Simulation summary

[SevenNet-0 (machine-learned potential)] ZnSiO3 (zinc metasilicate) (space group R32): single-crystal elastic constant C44 = 67.68 GPa
[Stillinger-Weber (force field)] Cd4Zn2S3Se3 (space group P3m1): single-crystal elastic constant C44 = 31.66 GPa, isotropic Poisson ratio (VRH) = 0.264, polycrystalline P-wave velocity = 4.636 km/s, transverse elastic wave velocity in the polycrystal = 2.624 km/s, Debye temperature from elastic constants = 299.2 K